{"compound": "Al3Cu2Ni", "space_group": "Imma", "method": "SevenNet-0 (machine-learned potential)", "highest Gamma-point phonon wavenumber of the calculated cell [cm⁻¹]": 353.0, "mixing energy relative to AlCu and AlNi in the P6/mmm structure [meV/atom]": -12.32}